Computed values

Task: estimate the r²SCAN result for ilmenite-type ZnSiO3.
Answer: heat of formation -2.4 eV per atom
As measured, ZnSiO3 (phase not stated) has a formation enthalpy of -1263 kJ/mol (298 K).

Q: What does r2SCAN+U+rVV10 give for tetragonal Co2O(SO4) in #141?
A: The heat of formation is -1.4 eV per atom.

Q: What does r²SCAN give for cubic Cs2RbIrO6 in #225?
A: The heat of formation is -1.1 eV per atom.

Q: What does GGA-PBE give for rhombohedral YScSeS in #160?
A: The heat of formation is -1.8 eV per atom.

Task: estimate the r2SCAN+U+rVV10 result for Cs2CoCl6 in Fm-3m.
Answer: heat of formation -1.3 eV per atom

Task: estimate the GGA-PBE result for trigonal Li2V5F12 in #149.
Answer: heat of formation -2.5 eV per atom

Q: What does r2SCAN+D4 give for AgBiS2 in P-31m?
A: The heat of formation is -0.3 eV per atom.
In the lab, AgBiS2 (phase not stated) shows a formation enthalpy of -118.6 kJ/mol, or -0.3073 eV/atom (298 K, EMF).

Task: estimate the r²SCAN result for tetragonal MgPt2In in #139.
Answer: heat of formation -0.8 eV per atom